Compound & Space group & Case & Method & Remark & ¹H A-tensor principal component of least magnitude [MHz] & Median-magnitude eigenvalue of A(¹H) [MHz] & Strongest principal component of the ¹H hyperfine interaction [MHz] \\
\hline
cubic Y2O3 & Ia-3, #206 & aluminum atom occupying an yttrium lattice site adjacent to the hydrogen interstitial, charge +2, spin 1/2, on the Y site with 6 O at a mean 2.28 Å, about C1 symmetry, nucleus: H with 1 O at 0.98 Å and 2 Y at 2.74 Å, part of the defect, 3.6 Å from the atom with the most spin & HSE & - & -1.57 & -2.17 & 2.75 \\
zinc-blende GaP & F-43m, #216 & cadmium atom occupying a gallium lattice site adjacent to the hydrogen interstitial, charge -1, spin 1/2, about C3v symmetry, nucleus: H with 1 P at 1.51 Å, part of the defect and with the most spin & HSE & this charge is never the stable one & 315 & 315 & 318 \\